monoclinic cobalt metagermanate [No. 15] (non-spin-polarized) was studied in LDA (remark: doubtful: it includes the strain energy of another functional's geometry), where its total energy with respect to the ferromagnetically initialised solution equals 42.45 meV per Co atom. Within LAK, hexagonal Hf2Co12P7 [No. 174] (non-spin-polarized) (remark: doubtful: it includes the strain energy of another functional's geometry) is found to have a total energy with respect to the ferromagnetically initialised solution of 112.4 meV per Co atom. Co3Pt3Al2 [Fmmm] (spins alternating (001) planes) was studied in PBE (remark: doubtful: it includes the strain energy of another functional's geometry), where its total energy with respect to the ferromagnetically initialised solution equals 31.65 meV per Co atom. Within LDA, trirutile cobalt tantalate (non-spin-polarized) (remark: doubtful: it includes the strain energy of another functional's geometry) is found to have a total energy with respect to the ferromagnetically initialised solution of -51.73 meV per Co atom. rhombohedral cobalt(II) carbonate [No. 167] (non-spin-polarized) was studied in WC (remark: doubtful: it includes the strain energy of another functional's geometry), where its total energy with respect to the ferromagnetically initialised solution equals 456.4 meV per Co atom. rhombohedral Co3Zn2 [No. 166] (non-spin-polarized) was studied in PBEsol (remark: doubtful: it includes the strain energy of another functional's geometry), where its total energy with respect to the ferromagnetically initialised solution equals 92.28 meV per Co atom. hexagonal Co6TaGeSi [No. 174] (alternating spin-up and spin-down (0001) planes) was studied in revTPSS (remark: doubtful: it includes the strain energy of another functional's geometry), where its total energy with respect to the ferromagnetically initialised solution equals 17.60 meV per Co atom. Within revPBE+U, orthorhombic CdCoF4 [No. 65] (non-spin-polarized) (remark: doubtful: it includes the strain energy of another functional's geometry) is found to have a total energy with respect to the ferromagnetically initialised solution of 2649 meV per Co atom. Within rSCAN, trigonal CoAg [No. 156] (non-spin-polarized) (remark: doubtful: it includes the strain energy of another functional's geometry) is found to have a total energy with respect to the ferromagnetically initialised solution of 613.8 meV per Co atom. monoclinic H4CoO2BrCl [No. 8] (alternating spin-up and spin-down (001) planes) was studied in AM05 (remark: doubtful: it includes the strain energy of another functional's geometry), where its total energy with respect to the ferromagnetically initialised solution equals 16.05 meV per Co atom. Within r2SCAN, orthorhombic dicobalt silicide [No. 62] (non-spin-polarized) (remark: doubtful: it includes the strain energy of another functional's geometry) is found to have a total energy with respect to the ferromagnetically initialised solution of 65.88 meV per Co atom. Within PW91+U, monoclinic Ag2CoSnO4 [No. 12] (non-spin-polarized) (remark: doubtful: it includes the strain energy of another functional's geometry) is found to have a total energy with respect to the ferromagnetically initialised solution of 1263 meV per Co atom. Ag3Co3Sn2 [R3m] (spins alternating (10-10) planes) was studied in PBEsol (remark: doubtful: it includes the strain energy of another functional's geometry), where its total energy with respect to the ferromagnetically initialised solution equals -2.90 meV per Co atom. Within LDA, Co [Fm-3m] (no spin) (remark: doubtful: it includes the strain energy of another functional's geometry) is found to have a total energy with respect to the ferromagnetically initialised solution of 9.71 meV per Co atom. L10 CoPt [P4/mmm] (spins alternating (110) planes) was studied in r2SCAN (remark: doubtful: it includes the strain energy of another functional's geometry), where its total energy with respect to the ferromagnetically initialised solution equals 512.6 meV per Co atom. Within WC, ThCr2Si2-type LaCo2P2 (non-spin-polarized) (remark: doubtful: it includes the strain energy of another functional's geometry) is found to have a total energy with respect to the ferromagnetically initialised solution of 3.95 meV per Co atom. Within PBEsol, monoclinic Co2ZnO3 [No. 12] (non-spin-polarized) (remark: doubtful: it includes the strain energy of another functional's geometry) is found to have a total energy with respect to the ferromagnetically initialised solution of 353.4 meV per Co atom. Co3Pd [Imm2] (no spin) was studied in PBE (remark: doubtful: it includes the strain energy of another functional's geometry), where its total energy with respect to the ferromagnetically initialised solution equals 414.3 meV per Co atom. orthorhombic CoZrH3 [No. 63] (alternating spin-up and spin-down (001) planes) was studied in LDA (VWN) (remark: doubtful: it includes the strain energy of another functional's geometry), where its total energy with respect to the ferromagnetically initialised solution equals -0.94 meV per Co atom. Within PBE, Co3Si [P63/mmc] (no spin) (remark: doubtful: it includes the strain energy of another functional's geometry) is found to have a total energy with respect to the ferromagnetically initialised solution of 10.40 meV per Co atom. Within PBEsol+U, rhombohedral Sr3MgCoO6 [No. 167] (non-spin-polarized) (remark: doubtful: it includes the strain energy of another functional's geometry) is found to have a total energy with respect to the ferromagnetically initialised solution of -663.6 meV per Co atom. Within r2SCAN, monoclinic cobalt aluminide [No. 12] (non-spin-polarized) (remark: doubtful: it includes the strain energy of another functional's geometry) is found to have a total energy with respect to the ferromagnetically initialised solution of 70.34 meV per Co atom. antiperovskite Co3ZnN (non-spin-polarized) was studied in RPBE (remark: doubtful: it includes the strain energy of another functional's geometry), where its total energy with respect to the ferromagnetically initialised solution equals 61.31 meV per Co atom. WCoGe [P-62m] (spins alternating (0001) planes) was studied in PBEsol (remark: doubtful: it includes the strain energy of another functional's geometry), where its total energy with respect to the ferromagnetically initialised solution equals 22.67 meV per Co atom.